Within PBE+D3(BJ), InAlSe2 (Cm) (+1% uniaxial strain along [100]) is found to have a calculated band gap of 1.02 eV.